- GeSi3C3Sn (Cm, #8): vdW-DF-C09 (remark: doubtful: it includes the strain energy of another functional's geometry) ΔHf 0.27 eV per atom
- CdO (Fm-3m, #225): PBE+D3(BJ) (remark: doubtful: it includes the strain energy of another functional's geometry) ΔHf -1.08 eV per atom [experiment: formation enthalpy = -256.1 kJ/mol (monteponite, 298 K)]
- rutile VO2 (P42/mnm): DFT (LDA) (remark: doubtful: it includes the strain energy of another functional's geometry) ΔHf -2.67 eV per atom [experiment: formation enthalpy = -713 kJ/mol (tetragonal)]
- 3R-WS2 (R3m), sheet, 1 layer: DFT (LDA) ΔHf -1.01 eV per atom
- Zn3Hg2S5 (R3m, #160): DFT (LDA) (remark: doubtful: it includes the strain energy of another functional's geometry) ΔHf -0.64 eV per atom
- Y4P2S3 (P-6m2, #187): PET-OMat-S (machine-learned potential) ΔHf -1.59 eV per atom
- Mo4S5Te2Se (Pm, #6): PBE+D3(BJ) ΔHf -0.77 eV per atom
- Au2K2GeSe4 (Fddd, #70): DFT (LDA) (remark: doubtful: it includes the strain energy of another functional's geometry) ΔHf -0.53 eV per atom